Computed values

Formula, Space group, Case, Functional, Remark, Result
amorphous Al2O3 bearing 7.2 fluorine atoms per square nanometer, -, "surface Al atom (bonded to F and 3 O, and to O of the adsorbate; 1.5 Å below the adsorbate-free surface's top heavy atom) beside intact adsorbed acetylacetone (enol), areal coverage of 0.90 per square nanometer", PBEsol ΔSCF on r²SCAN+rVV10 geometries, "its lab check passed, but had no case like this; one small patch, and a learned potential made the glass; the surface is metastable, as it has a lower form", core-level Al 2p3/2 binding-energy shift (relative to the substrate's own line) 0.47 eV
HBr_ads → Br_ads + H_ads on the (110) surface of molybdenum, -, -, harmonic transition-state theory on RPBE//rev-vdW-DF2, the saddle is mainly another motion than the bond's breaking, "log10 of the forward rate constant in s⁻¹ (200 °C) 13.0; log10 of the forward rate constant in s⁻¹ (300 °C) 13.1; log10 of the forward rate constant in s⁻¹ (400 °C) 13.1; log10 of the backward rate constant in s⁻¹ (300 °C, per site at unit coverages) -7.8; log10 of the reaction probability per collision from the gas (300 °C) -2.4"
interstitial H atom near the interface of a SiO2 layer on Si(111), -, "0.1 Å inside a-SiO2 from interface 2, Si coordination number 2 (q = +1) and 1 (q = -1)", HSE06, one site in one model; a metastable level; this method missed its lab check; includes rebonding, vertical level above valence band of Si (charge -1 to 0) 0.37 eV; relaxation energy after the vertical transition (charge -1 to 0) 0.48 eV; mass-weighted displacement ΔQ between the charge states (0/-1) 3.8 amu^½ Å
first transition state along the H3PO4-mediated Si–N hydrolysis pathway of an aqueous Si(NH2)(OH)2-NH2 cluster representing Si3N4, -, "3 further explicit waters, etchant at 1 mol/L, associative path; at this point: Si-O forms", ωB97M-V/SMD//B3LYP-D4, -, Si-N Wiberg bond order (bond to the leaving group) 0.50; intrinsic atomic orbital charge on the central Si 1.83 e; intrinsic atomic orbital charge on the leaving N -0.77 e; Si-O Wiberg bond order (forming bond) 0.19
C, "Fd-3m, #227", "[111] tensile test under a steady hydrostatic tensile preload of 2 GPa, otherwise free to deform, stress and strain zeroed after preloading", PBEsol, -, true tensile stress (at 1% tensile strain) 11.6 GPa; true tensile stress (at 2.5% tensile strain) 27.6 GPa; true tensile stress (at 5% tensile strain) 50.4 GPa; true tensile stress (at 7.5% tensile strain) 68.2 GPa; true tensile stress (at 10% tensile strain) 80.6 GPa; true tensile stress (at 12.5% tensile strain) 86.4 GPa
reaction Al(SiCl3)Cl2(g) + e⁻ → AlCl2⁺(g) + SiCl3(g) + 2e⁻, -, -, B2GP-PLYP-D3(BJ)//ωB97X-D3(BJ), not checked against measurements, thermochemical threshold energy at 0 K 10.80 eV
the gas-phase dissociative ionization e⁻ + AlH(NH2) → AlH + NH2⁺ + 2 e⁻, -, -, PBE0-D3(BJ)//ωB97X-D3(BJ), not checked against measurements, thermochemical threshold energy at 0 K 14.22 eV
the gas-phase abstraction SiH3N(CH3)2 + CH3 → SiH2N(CH3)2 + CH4, -, -, PBE0-D3(BJ)//ωB97X-D3(BJ), the same calculation in ωB97M-V missed its lab check on activation energies, "activation enthalpy at 298 K (from separated reactants, doublet path) 14.3 kJ/mol"
"HfO2(-111) (monoclinic, hydroxylated, terminal OH 2.3/nm², bridging OH 2.3/nm²)", -, "band of the bend of OH bonded to Hf (mixed with the torsion of OH bonded to Hf; 2 modes per cell) at the reacting site before the step Mo(CO)6 → Mo(CO)5* + CO, computational cell 1.3 nm² in area", rev-vdW-DF2, "not checked against measurements; less sure, as it couples to atoms that were held", "infrared intensity (per cell, field normal to the surface) 56 km/mol"
gaseous SnF2Br⁻, -, "singlet, anion of: bromodifluorotin", ωB97X-D3(BJ), -, zero-point energy 0.102 eV
amorphous SiO2 with 4.1×10¹⁴ OH/cm², -, "reaction Mo(cht)(CO)3 → Mo(cht)(CO)2* + CO (Mo(cht)(CO)3 = tricarbonyl(cycloheptatriene)molybdenum) at a full inhibitor layer of bis(dimethylamino)dimethylsilane (bound by SiMe2(NMe2)2 + H* → SiC4H12N* + C2H7N; 2.1 per nm²), 1.45 nm² of surface per supercell", ωB97M-V//r²SCAN+rVV10, not checked against measurements; one patch of a glass that a learned potential made; other bonds change too; the slab has a lower form, reaction energy (from the separated reactants to the adsorbed products) 0.45 eV; reaction energy (from the separated reactants to the separated products) 0.59 eV
DB_Ge (Ge2O back-bond configuration) with added H near the HfO2/Ge(001) interface, -, "interface 2 (lower Ge(001) face in contact with HfO2), 0.3 Å into the Ge", HSE06, one site in one model; a lower structure may be missing; not checked against measurements, passivation reaction energy (negative if exothermic) exchanging atoms with H2 molecules (Fermi level at mid-gap of Ge) -0.46 eV
c-BP, -, H on the P site (H_{P}), r²SCAN with HSE06 band edges, -, lowest stable charge -1 e
otherwise bare Si(001)-(2×1), -, "reaction SiHCl* → SiH* + Cl* (decomposition of an adsorbed fragment; the group's Cl moves to a surface Si atom that is two bonds from its site) bridging the two atoms of one dimer (Si and Si), slab model with a 2.36 nm² lateral cell", r²SCAN+rVV10, not checked against measurements, reaction energy 0.04 eV
atomic Si on the stepped Ir(211) surface, -, "Si at its most stable site, 1.4 atoms/nm²", rev-vdW-DF2, this method missed its lab check on pure metals, "adsorption energy (Si taken from solid Si, negative if exothermic) -2.23 eV"
"solution-phase oxidation by HO2⁻ of the Si–Si linkage in Si(OH)3–SiH3 (a cluster mimicking silicon, with water as solvent)", -, "3 extra explicit H2O, [etchant] = 1 M, multistep oxidation pathway", ωB97M-V/C-PCM//B3LYP-D4, this method missed its lab check; the change with temperature is unreliable, "log10 of the Eyring rate per bond in s⁻¹ (80 °C, 1 mol/L of etchant) 8.8"